* H interstitial in low-density amorphous InGaZnO₄ (5.24 g/cm³): HSE06 (relaxed in HSE06) (remark: a learned potential made the glass; the activation energy is too high, to judge by measurements) standard deviation over samples of the barrier to long-range migration out of the deepest site, charge state +1 0.16 eV
* interstitial H in amorphous In-Ga-O with an In/Ga atomic ratio of 3/1: HSE06 (relaxed in HSE06) (remark: a learned potential made the glass; the activation energy is too high, to judge by measurements) standard deviation over samples of the barrier to long-range migration out of the deepest site, charge state +1 0.17 eV
* hydrogen interstitial (H_i) in a-In-Ga-Zn-O with In:Ga:Zn = 5:1:3: DFT-r2SCAN (remark: a learned potential made the glass; the activation energy is too high, to judge by measurements) standard deviation over samples of the barrier to long-range migration out of the deepest site, charge state +1 0.21 eV
* interstitial H in amorphous Ga-Zn-O with an Ga/Zn atomic ratio of 1/2: DD-PBE0 (remark: a learned potential made the glass; the activation energy is too high, to judge by measurements) standard deviation over samples of the barrier to long-range migration out of the deepest site, charge state +1 0.14 eV
* oxygen vacancy (V_O) in amorphous indium gallium oxide with In:Ga = 1:1: HSE06 (relaxed in HSE06) (remark: a learned potential made the glass; not checked against measurements) standard deviation over samples of the barrier to long-range migration out of the deepest site, charge state +2 0.29 eV
* an O vacancy in amorphous In-Ga-Zn oxide (In:Ga:Zn = 4:1:1): DFT-HSE06 (remark: a learned potential made the glass; not checked against measurements) standard deviation over samples of the barrier to long-range migration out of the deepest site, charge state +2 0.24 eV
* oxygen vacancy in amorphous In–Ga–Zn–O (In:Ga:Zn = 10:1:1): HISS (remark: a learned potential made the glass; not checked against measurements) standard deviation over samples of the barrier to long-range migration out of the deepest site, charge state +2 0.09 eV
* an O vacancy in amorphous Ga-Zn oxide (Ga:Zn = 2:1): HISS (remark: a learned potential made the glass; not checked against measurements) standard deviation over samples of the barrier to long-range migration out of the deepest site, charge state +2 0.30 eV